We ran r2SCAN on Ca2OSe in P4/nmm and found that its formation energy is -2.6 eV per atom.

When Mo3VMgN6 in P-6c2 (double counting: fixed, bands: r2scan, kelvin: 600) is calculated with r²SCAN+DMFT at 600 K with a fixed double counting, the magnetic ions' share of the states at the poorer edge of the gap by DMFT, taken as 0 if there is no gap or a wide band sets it is 0.00 %.

When TiCoYI7 in C2/m is calculated with r²SCAN+U+rVV10, the density is 5.03 g/cm³ and the energy above competing phases is 57 meV/atom.

We ran HSE06 on Th5AsP3 in Cm and found that its magnetic moment is 0.0 μB per atom.

When C21N in P-1 is calculated with r²SCAN+rVV10, the volume is 9 Å³ per atom.

When Bi3Pd5Sc2 in Cm is calculated with r²SCAN+rVV10, the density is 10.21 g/cm³, the energy above competing phases is 126 meV/atom, the cohesive energy is 4.40 eV/atom and the states at Fermi level is 0.47 per eV per atom.

We ran r2SCAN on Al2MnSi in P4_2/mnm and found that its volume is 15 Å³ per atom.

When Y2SbTe2 in Ibam is calculated with r2SCAN, the density is 5.86 g/cm³, the energy above competing phases is 81 meV/atom, the cohesive energy is 4.50 eV/atom and the states at Fermi level is 0.08 per eV per atom.